Computed values

G₀W₀@r²SCAN gives Li6AcSb3 (space group No. 166) (start: r²SCAN) a smallest vertical quasi-particle gap at the G₀W₀ level with an r²SCAN reference of 1.55 eV and a direct QP gap minus fundamental QP gap (G_0W_0 from r2SCAN) of 0.57 eV.